We ran DFT (r2SCAN) on an O atom (of a hydroxyl; neighbours Zn at 1.86 Å (which has 3 O), Zn at 1.96 Å (5 O); H at 0.983 Å; 0.98 Å from the defect) at interstitial H (charge +1; as a hydroxyl; nearest metals Zn at 2.3 Å, Zn at 2.4 Å, Ga at 2.5 Å, Ga at 2.8 Å and In at 3.2 Å) in amorphous InGaZnO4 generated with a cooling rate of 270 K/ps (remark: such values missed their lab check; a learned potential made the glass) and found that its quadrupole coupling C_Q of ¹⁷O is 6.30 MHz and its field-gradient asymmetry η is 0.34.